{"compound": "gas-phase reaction GeH3(NHMe) → GeH2 + MeNH2", "method": "transition-state theory on CCSD(T)//PBE0-D3(BJ)", "remark": "not checked against measurements", "log10 of the high-pressure rate constant in s⁻¹ (200 °C)": -12.2, "log10 of the high-pressure rate constant in s⁻¹ (300 °C)": -7.7, "log10 of the high-pressure rate constant in s⁻¹ (400 °C)": -4.6}
{"compound": "the gas-phase reaction GeH3(tBu) → GeH4 + Me2C=CH2", "method": "transition-state theory on PBE0-D3(BJ)", "remark": "not checked against measurements", "log10 of the high-pressure rate constant in s⁻¹ (200 °C)": -28.9, "log10 of the high-pressure rate constant in s⁻¹ (300 °C)": -21.5, "log10 of the high-pressure rate constant in s⁻¹ (400 °C)": -16.2}
{"compound": "gas-phase reaction Sb(iBu)3 → SbH(iBu)2 + Me2C=CH2", "method": "transition-state theory on ωB97M-V//PBE0-D3(BJ)", "remark": "not checked against measurements", "log10 of the high-pressure rate constant in s⁻¹ (200 °C)": -15.8, "log10 of the high-pressure rate constant in s⁻¹ (300 °C)": -10.6, "log10 of the high-pressure rate constant in s⁻¹ (400 °C)": -6.9}
{"compound": "gas-phase reaction Te(OiPr)2 → Te(OH)(OiPr) + propene", "method": "transition-state theory on ωB97M(2)//PBE0-D3(BJ)", "remark": "not checked against measurements", "log10 of the high-pressure rate constant in s⁻¹ (200 °C)": -12.5, "log10 of the high-pressure rate constant in s⁻¹ (300 °C)": -7.8, "log10 of the high-pressure rate constant in s⁻¹ (400 °C)": -4.6}
{"compound": "the gas-phase reaction GeH3(NEt2) → GeH2 + HNEt2", "method": "transition-state theory on CCSD(T)//PBE0-D3(BJ)", "remark": "not checked against measurements", "log10 of the high-pressure rate constant in s⁻¹ (200 °C)": -10.3, "log10 of the high-pressure rate constant in s⁻¹ (300 °C)": -6.2, "log10 of the high-pressure rate constant in s⁻¹ (400 °C)": -3.2}
{"compound": "gas-phase reaction Zr(vinyl)Cl3 → ZrHCl3 + C2H2", "method": "transition-state theory on r2SCAN-D4//PBE0-D3(BJ)", "remark": "not checked against measurements; the saddle lies below the separated products", "log10 of the high-pressure rate constant in s⁻¹ (200 °C)": -6.7, "log10 of the high-pressure rate constant in s⁻¹ (300 °C)": -3.2, "log10 of the high-pressure rate constant in s⁻¹ (400 °C)": -0.7}
{"compound": "gas-phase reaction Sn(tBu)(NMe2)3 → SnH(tBu)(NMe2)2 + MeN=CH2", "method": "transition-state theory on r2SCAN-D4//PBE0-D3(BJ)", "remark": "not checked against measurements", "log10 of the high-pressure rate constant in s⁻¹ (200 °C)": -9.9, "log10 of the high-pressure rate constant in s⁻¹ (300 °C)": -5.8, "log10 of the high-pressure rate constant in s⁻¹ (400 °C)": -2.9}
{"compound": "gas-phase reaction ZnHI → Zn + HI", "method": "transition-state theory on ωB97M-V//PBE0-D3(BJ)", "remark": "not checked against measurements; spin-contaminated", "log10 of the high-pressure rate constant in s⁻¹ (200 °C)": -16.0, "log10 of the high-pressure rate constant in s⁻¹ (300 °C)": -10.8, "log10 of the high-pressure rate constant in s⁻¹ (400 °C)": -7.1}